formula	symmetry	theory	result
orthorhombic BiIrO8Tl2	Cmmm	DFT-PBEsol	electronic density of states near the Fermi level (within about 0.4 eV) 0.338 states/eV per atom; spin polarization near the Fermi level 16.61 %; largest on-site spin moment 0.598 Bohr magnetons
tetragonal Nb2NiRu6Ta3	P4mm	DFT-PBEsol	electronic density of states near the Fermi level (within about 0.4 eV) 1.012 states/eV per atom; modulus of rigidity (Hill average) 64.06 GPa; Young's modulus (Voigt–Reuss–Hill average) 177.2 GPa; elastic constant C11 329.2 GPa; elastic constant C12 233.7 GPa; elastic constant C13 229.0 GPa